Simulation summary

compound; space group; system; method; remark; result; experiment
Cu3Fe2IrO6; C2/m, No. 12; -; r2SCAN meta-GGA; -; "modulus of rigidity (G) 38 GPa; Young modulus 106 GPa"; -
Al5Co6Y7; C2/m, No. 12; neutral point defect V(Y), Y-rich chemical potentials; r2SCAN meta-GGA; -; formation enthalpy 2.45 eV; -
AlNZr2; Pmmn, No. 59; -; r2SCAN meta-GGA; -; enthalpy of formation -1.21 eV/atom; -
Cs2H6KLu; Fm-3m, No. 225; -; r2SCAN meta-GGA; -; formation energy with respect to competing phases 25 meV/atom; -
NiPt2Rh3; P4/mmm, No. 123; -; r2SCAN meta-GGA; the magnetic order is undecided; "maximum on-site magnetic moment 0.99 Bohr magnetons; Js 0.25 T; magnitude of the spin polarisation P at the Fermi energy 14 %; lowest energy among non-FM spin configurations, referenced to FM 3 meV per magnetic atom"; -
LaPaO4; I41/a; ion: O, by: vacancy, directions: 3; HSE06 (on a learned potential's structures, which DFT didn't relax again where its forces were small, with any size correction from that potential's own relaxations, and in HSE06's lattice); -; O vacancy migration barrier for 3D diffusion (HSE06) 0.51 eV; -
BCo3; I4/mcm, No. 140; -; r2SCAN meta-GGA; -; magnetic moment 1.09 μB/atom; BCo3 (Pnma): saturation moment per atom = 0.84 μB (printed per 3d atom)
AgCl4NaPd; Pcca, No. 54; point defect S(Cl); r²SCAN+rVV10, against HSE06's band edges; -; "donor ionization energy 1.77 eV; EA − EV of the dopant 1.38 eV; deepest defect level measured from the nearest band edge 1.19 eV"; -
O2Pd; P-3m1, No. 164; -; optB86b-vdW; -; "crystallographic density Dx 6.68 g cm⁻³; formation energy with respect to competing phases 14 meV/atom"; O2Pd (rutile, P42/mnm): density = 7.44 g/cm³ (powder, pycnometric)
FeInO5Zn2; P63/mmc, No. 194; ion: H, by: interstitial, directions: 1; HSE06 (on a learned potential's structures, which DFT didn't relax again where its forces were small, with any size correction from that potential's own relaxations, and in HSE06's lattice); -; HSE06 migration barrier of interstitial H along the lowest-energy path 0.63 eV; -
Sc10RuRhPd6CuHg; P4/nmm; -; r2SCAN meta-GGA; -; magnetic moment 0.04 μB/atom; -
C3NZr4; R-3m, No. 166; -; r2SCAN meta-GGA; -; enthalpy of formation -1.28 eV/atom; -